First-principles data

[GGA-PBEsol] trigonal In₃Rh₂ [P3̄m1], P = 16 GPa (remark: without LO-TO splitting): top zone-centre optical mode = 247 1/cm
[GGA-PBEsol] orthorhombic CuRu₄Ta₃ [Pmmm] (remark: without LO-TO splitting): top zone-centre optical mode = 236 1/cm
[PET-OMat-S (machine-learned potential)] Hf3TiRh4P4 [P-43m] (remark: without LO-TO splitting): top zone-centre optical mode = 315 1/cm
[SevenNet-l3i5 (machine-learned potential)] tetragonal AuKF₄ [I4/mcm] (remark: without LO-TO splitting): top zone-centre optical mode = 541 1/cm